formula & space group & case & method & result \\
\hline
LaFeAsO & P4/nmm & (113) surface, ending in Fe2As1.5 (out of Fe2As2) over La, from the bulk band edges & DFT-r2SCAN & electron affinity χ 3.33 eV \\
ordered Sr0.75Ca0.25O & Cmmm & (221)-oriented surface, terminated by SrCaO2 over Sr2O2, from the bulk band edges & DFT-HSE06 & VBM depth below vacuum 4.70 eV \\
BaCu2SnS4 (barium copper tin sulfide) & P3_121 & (10-11)-oriented surface, terminated by half a layer of Ba over S & DFT-r2SCAN & surface energy γ 0.58 J/m² \\
ordered Ga1.75Al0.25O3 & P-1 & (010)-oriented surface, terminated by O over Ga, O, Ga, 2 O, Ga, O, Ga, O, O and Al, from the bulk band edges & DFT-HSE06 & electron affinity χ 4.26 eV \\